Simulation summary

## wurtzite ZnO, Ag-for-Zn substitution next to the H interstitial, charge +1, spin 1/2, about Cs symmetry, nucleus: Zn with 4 O at 1.94 to 2.01 Å, 3.03 Å from the atom with the most spin, mean of 2 alike
r²SCAN on HSE06 geometries results
remark: sensitive to the k-mesh; the sign means little, as η is near 1
⁶⁷Zn quadrupolar coupling constant CQ: 9.59 MHz